PBEsol gives the Ge(Ga) defect in BiGaZr6 (space group #200) (1 in every 4 substituted) a density of states within about 0.4 eV of the Fermi level of 1.228 states/eV per atom.

PET-OMat-S (machine-learned potential) predicts that the AgCeSi2 (001) surface (space group #63) (8.3 Å thick layer) has a surface energy of 1.08 J/m2.

HSE06 gives the FeLuO3 orthoferrite (100) surface (11.0 Å thick layer) an ionization energy of 6.05 eV.

OFR2 gives the Sb(Te) defect in Mo3WSe6Te2 (space group #25) (1 in every 4 substituted) (remark: doubtful: it includes the strain energy of another functional's geometry) a substitution energy of 1.30 eV.

LDA predicts that the Ti(V) defect (site 2 of 2) in Mo8V3 (space group #12) (1 in every 9 substituted) has a density of states within about 0.4 eV of the Fermi level of 0.594 states/eV per atom.

r2SCAN predicts that the V(S)^0 defect (site 1 of 5) in Zn5MgS5Se (space group #156) (36 atoms per supercell) has a mean outward shift of the defect site's first shell of neighbours of -0.104 Å and a largest shift of a host atom of 0.738 Å.

PBEsol gives Ag substituting for Rh in HfZrMoRh (space group P4mm) (1 in 8) a substitution energy of 1.47 eV.

SevenNet-0 (machine-learned potential) predicts that the Li(Sn) defect in rock-salt SnSe (1 in every 16 substituted) has a substitution energy of -1.31 eV.